Calculations on Ca₂PI (R3̄m) with WC yield a mean electron effective mass of 0.47 m_e.
With revPBE, we obtain for matlockite (PbFCl) (P4/nmm) (at 2 GPa) a mean electron effective mass of 0.41 m_e.